{"formula": "BiPS4", "sg": "Ibca, No. 73", "xc": "r2SCAN+rVV10, without spin-orbit coupling, at 300 K", "m*_DOS,e [m_e]": 0.54, "valence-band DOS effective mass [m_e]": 3.88}
{"formula": "ErRhP", "sg": "I41md", "case": "(110) surface", "xc": "r2SCAN", "vacuum work function [eV]": 3.9}
{"formula": "cubic perovskite TiPbO3", "xc": "r2SCAN", "shear elastic modulus [GPa]": 103, "E [GPa]": 263, "observed": "TiPbO3 (P4mm): Young's modulus = 81 GPa (298 K)"}
{"formula": "rhombohedral NbKO3", "case": "zirconium substituting for niobium (Zr_Nb)", "xc": "r2SCAN, against HSE06's band edges", "donor level below the CBM [eV]": 3.15, "EA − EV [eV]": 0.53, "deepest defect transition level, from the nearer of the VBM and CBM [eV]": 0.53}
{"formula": "rhombohedral Bi2Se3", "xc": "HSE06", "theoretical band-gap energy [eV]": 0.8, "observed": "band gap = 0.28 eV (tetradymite type)"}
{"formula": "LaAgAl2", "sg": "Cmcm", "xc": "r2SCAN", "ΔHf [eV/atom]": -0.4}
{"formula": "Ag3Ge5P6", "sg": "I-43m, No. 217", "xc": "HSE06", "ΔHf [eV/atom]": -0.1}
{"formula": "OsBa3N3", "sg": "P63/m, No. 176", "case": "(10-10) surface plane", "xc": "r2SCAN", "surface energy γ [J m-2]": 0.6}
{"formula": "SnPO3F", "sg": "P21/c, No. 14", "xc": "HSE06", "theoretical min. direct gap [eV]": 4.45}
{"formula": "Sr3Ga2O6", "sg": "R-3m", "case": "(11-20) surface", "xc": "r2SCAN", "surface energy γ [J m-2]": 1.1}
{"formula": "Mg2Ca6O", "sg": "Fm-3m, No. 225", "xc": "r2SCAN+rVV10", "ρ_calc [g/cm3]": 1.90, "ΔE vs. competing phases [meV/atom]": 68, "E_coh per atom [eV/atom]": 2.90, "N(EF) [per eV per atom]": 0.87}
{"formula": "K4HfO4", "sg": "P-1", "xc": "r2SCAN", "ρ_calc [g/cm3]": 3.63, "ΔE vs. competing phases [meV/atom]": -72, "E_coh per atom [eV/atom]": 4.62}
{"formula": "AlCuTeS", "sg": "Cc, No. 9", "case": "(010) surface plane", "xc": "r2SCAN", "surface energy γ [J m-2]": 0.4}
{"formula": "Tb2CuAl", "sg": "P4/mmm", "case": "(102) surface", "xc": "r2SCAN", "surface energy γ [J m-2]": 1.1}
{"formula": "Zr3GeO8", "sg": "I-42m, No. 121", "xc": "HSE06, of the electrons alone, at long wavelengths", "birefringence Δn": 0.074, "optical index n": 2.118}
{"formula": "Ru3Ba2O10", "sg": "C2/m, No. 12", "xc": "r2SCAN", "ρ_calc [g/cm3]": 6.29, "ΔE vs. competing phases [meV/atom]": 24, "E_coh per atom [eV/atom]": 5.13, "N(EF) [per eV per atom]": 0.32}
{"formula": "Ta2PdSe6", "sg": "C2/m", "xc": "r2SCAN+rVV10", "average volume per atom [Å3/atom]": 22}
{"formula": "CuBa2Ge2O7", "sg": "P-421m, No. 113", "xc": "r2SCAN", "ΔHf [eV/atom]": -2.2}
{"formula": "Mo7OsCu16O32", "sg": "P1, No. 1", "xc": "r2SCAN", "ρ_calc [g/cm3]": 5.47, "ΔE vs. competing phases [meV/atom]": 53, "E_coh per atom [eV/atom]": 4.88}
{"formula": "AgO2", "sg": "P42/mnm, No. 136", "xc": "r2SCAN", "magnetization M [μ_B/atom]": 0.0}
{"formula": "Au2NbTa2", "sg": "I4/mmm, No. 139", "xc": "r2SCAN", "ρ_calc [g/cm3]": 16.03, "ΔE vs. competing phases [meV/atom]": -1, "E_coh per atom [eV/atom]": 6.02, "N(EF) [per eV per atom]": 0.63}
{"formula": "PbNd4Te3", "sg": "Cmmm", "xc": "r2SCAN", "ΔHf [eV/atom]": -1.5}
{"formula": "Sr3SiO5", "sg": "I4/mcm, No. 140", "case": "(112) surface plane", "xc": "r2SCAN", "surface energy γ [J m-2]": 1.1}
{"formula": "PtIr2La6", "sg": "P-31m, No. 162", "xc": "PBEsol", "average volume per atom [Å3/atom]": 32}